DFT results

- Al3BN4 (Cm): r2SCAN (remark: signs depend on the cell's orientation) nonlinear optical coefficient d11 1.87 pm/V, nonlinear optical coefficient d33 -1.85 pm/V, nonlinear optical coefficient d13 1.08 pm/V, nonlinear optical coefficient d32 0.83 pm/V, nonlinear optical coefficient d31 0.63 pm/V, nonlinear optical coefficient d12 -0.44 pm/V
- YScO3 (Ibca), Mg on Sc's site, site 8b at 0.25 0.25 0.25: r2SCAN with HSE06 band edges relaxation energy for electron capture in charge state 0 1.15 eV
- Nb2V3Ir (P6_3/mmc), Ir-193 Moessbauer spectrometry: r2SCAN QS(Ir) -1.81 mm/s, electric field gradient V_zz at Ir -11.8 ×10²¹ V/m², EFG asymmetry (Ir) 0.00
- Rb2CaPd3F12 (P-1): r2SCAN computed VBM–CBM gap 1.04 eV
- Cs2Cr2USe6 (C2/m): r2SCAN+rVV10 average Bader volume per Cs atom 36.8 Å3, average Bader volume per Cr atom 11.1 Å3, average Bader volume per U atom 20.4 Å3, average Bader volume per Se atom 32.8 Å3
- CuZn(110) in contact with sodium chloride (001) (rock salt structure): r2SCAN+rVV10 interfacial distance 3.16 Å
- BaLaAuO3 (Cmcm): r2SCAN electric field gradient V_zz at Au -55.3 ×10²¹ V/m², EFG asymmetry (Au) 0.14, magnitude of the Au quadrupole coupling constant 732 MHz, highest NQR transition frequency for Au 367 MHz
- osmium diphosphide (101) (Pnnm) on top of gallium antimonide (100) (F-43m): r2SCAN+rVV10 with HSE06 band edges ΔE_v (film relative to the substrate) -0.56 eV, ΔE_c (film relative to the substrate) 0.20 eV
- FeSi4P4 (P1): r2SCAN RMS atomic displacement (Fe, a axis, 298 K) 0.053 Å, rms vibrational amplitude of Fe in the b direction at 298 K 0.055 Å, rms vibrational amplitude of iron in the c direction at 298 K 0.053 Å, RMS atomic displacement (Si, a axis, 298 K) 0.067 Å, rms vibrational amplitude of Si in the b direction at 298 K 0.066 Å, rms vibrational amplitude of silicon in the c direction at 298 K 0.067 Å
- TiCoRuAl (F-43m), electron carriers: HSE06+SOC Seebeck coefficient S at T = 900 K and doping concentration 1e+18 cm⁻³ -35 μV K⁻¹
- SmFeC2 (Amm2): r2SCAN formation enthalpy -0.25 eV per atom
- InSb(P2O7)2 (Pna21): r2SCAN hole Fröhlich coupling constant 8.91
- chalcopyrite copper indium telluride, missing Te atom (VTe): HSE06 charge-state transition level (-/0) referenced to the VBM 0.87 eV, charge-state transition level (-/0) under the CBM 0.16 eV, charge-state transition level (2-/-) referenced to the VBM 1.01 eV, charge-state transition level (2-/-) under the CBM 0.01 eV
- BaAg2GeSe4 (I222): r2SCAN+rVV10 RMS atomic displacement (Ge, a axis, 298 K) 0.098 Å, rms vibrational amplitude of Ge in the b direction at 298 K 0.106 Å, rms vibrational amplitude of germanium in the c direction at 298 K 0.110 Å, RMS atomic displacement (Se, a axis, 298 K) 0.112 Å, rms vibrational amplitude of Se in the b direction at 298 K 0.116 Å, rms vibrational amplitude of selenium in the c direction at 298 K 0.126 Å
- V3Au (Cmmm): r2SCAN electric field gradient V_zz at Au 11.6 ×10²¹ V/m², EFG asymmetry (Au) 0.05, magnitude of the Au quadrupole coupling constant 154 MHz, highest NQR transition frequency for Au 77.0 MHz
- V4Mn5Zn (P4/mmm): r2SCAN+SOC anisotropy constant K -0.18 MJ/m³, anisotropy energy E_ani -0.017 meV per magnetic atom
- SiP (C2/m): r2SCAN+rVV10 and r2SCAN effective mass of the hole polaron 0.79 m₀
- La4PtAu3 (Pmm2): r2SCAN electric field gradient V_zz at Pt 12.8 ×10²¹ V/m², EFG asymmetry (Pt) 0.60
- Ca2Au6In (P-3m1): r2SCAN electric field gradient V_zz at Au -8.96 ×10²¹ V/m², EFG asymmetry (Au) 0.06
- soluble anhydrite (calcium sulfate) (P6_422), at 600 K: r2SCAN intragrain lattice thermal conductivity along c for a grain size of 100 nm 1.9 W/(m·K)
- Ca3Cu2 (Cmc21): r2SCAN+rVV10 width of the photon-energy range with hyperbolic dispersion 0.00 eV
- Zn2PN3 (Cmc21): r2SCAN index of refraction for a-polarized light 2.239, refractive index for light polarized along the b axis 2.237
- Ca2Ni2Ir (C2/c): r2SCAN EFG asymmetry (Ni) 0.17
- P4/mbm YB4(100) on P-62m CaAgAs(0001): r2SCAN+rVV10 with HSE06 band edges (remark: this method failed a lab check: a barrier's change between two metals on one substrate) electron injection barrier -0.21 eV, hole injection barrier 0.27 eV
- UFe5Si3 (P4/mmm): r2SCAN volume 13.5 Å³/atom
- Hg2GeO4 (Fddd), Cl replacing O (ClO), in equilibrium with the phases into which the crystal would decompose: r2SCAN+rVV10 with HSE06 band edges formation energy (E_F = E_g/2) 0.99 eV
- MgIrO4 (Pnc2): r2SCAN root-mean-square displacement of Mg along one axis at 0 K 0.050 Å, root-mean-square displacement of Ir along one axis at 0 K 0.024 Å, root-mean-square displacement of O along one axis at 0 K 0.052 Å
- ThRh3(110) (Pm-3m) covered by Fe3Al2Si4(010) (Cmcm): r2SCAN+rVV10 (remark: the work of separation and contact potential missed their lab checks) contact potential difference 0.22 eV
- La3CuAu2 (Cmmm): r2SCAN magnitude of the Au quadrupole coupling constant 32.6 MHz, highest NQR transition frequency for Au 16.6 MHz
- cadmium selenate (Pmn2_1): r2SCAN RMS atomic displacement (Cd, a axis, 298 K) 0.100 Å, rms vibrational amplitude of Cd in the b direction at 298 K 0.122 Å, rms vibrational amplitude of cadmium in the c direction at 298 K 0.113 Å, RMS atomic displacement (Se, a axis, 298 K) 0.093 Å, rms vibrational amplitude of Se in the b direction at 298 K 0.091 Å, rms vibrational amplitude of selenium in the c direction at 298 K 0.095 Å
- perovskite BaUS3: r2SCAN+rVV10 S 3p-band center vs. VBM (occupied states) -2.89 eV
- La2Sc2Si2N (I4/mmm): r2SCAN worst-axis resistivity scaling figure of merit ρ_0 × λ 194 ×10⁻¹⁶ Ω m²